DFT results

* ScIn₃Al₂N₆ (scandium indium aluminum nitride) (space group P3m1, #156): DFT-PBE computed largest Eg near the Fermi energy 0.843 eV, computed HOMO-LUMO energy gap ΔEHL 0.843 eV